Simulation summary

With r²SCAN+rVV10, we obtain for a free-standing (010) film of 6 cation layers cut from monoclinic (P21/c) ZrO2 (at +3% biaxial strain, bare) (remark: not checked against measurements) an average bond length of 2-fold coordinated surface O of 2.01 Å, an average Bader charge on surface O atoms bonded to 2 cations of -1.25 e, an average bond length of 4-fold coordinated surface O of 2.29 Å and an average Bader charge on surface O atoms bonded to 4 cations of -1.38 e.
Calculations on a slab model of the monoclinic Hf0.5Zr0.5O2 (010) surface (P21/c, free-standing, 6 cation layers) (Hf and Zr in alternate planes, at +3% biaxial strain, bare) with r²SCAN+rVV10 (remark: not checked against measurements) yield a ⟨M–O⟩ bond length of 2-coordinated O at the higher-vacuum-level termination of 2.00 Å, an average partial charge (Bader) of O with cation coordination number 2 at the higher-vacuum-level termination of -1.24 e, a ⟨M–O⟩ bond length of 3-coordinated O at the higher-vacuum-level termination of 2.16 Å, an average partial charge (Bader) of O with cation coordination number 3 at the higher-vacuum-level termination of -1.37 e, a ⟨M–O⟩ bond length of 4-coordinated O at the higher-vacuum-level termination of 2.27 Å and an average partial charge (Bader) of O with cation coordination number 4 at the higher-vacuum-level termination of -1.39 e.
Calculations on a free-standing (201) film of 8 cation layers cut from antipolar orthorhombic (Pbca) HfO2 (indexed on a 10.0 × 5.2 × 5.0 Å cell, bare) with r²SCAN+rVV10 (remark: not checked against measurements) yield an average bond length of 2-fold coordinated surface O of 2.05 Å, an average Bader charge on surface O atoms bonded to 2 cations of -1.32 e, an average bond length of 3-fold coordinated surface O of 2.12 Å and an average Bader charge on surface O atoms bonded to 3 cations of -1.31 e.